Hf₄Nb₃Pt [Im3̄m] was studied in DFT (r2SCAN), where its formation energy equals -0.20 eV per atom.